Calculated properties

## Al₄Ru₅Ta (space group P4/mmm), Cu replacing Ru (next to 4 Al, 6 Ru and 4 Ta), substitution level 1/20
PBEsol results
density of states within about 0.4 eV of the Fermi level: 0.557 states/eV per atom

## La₂GeI₂ (space group R-3m)
HISS results
electron effective mass: 0.41 m_e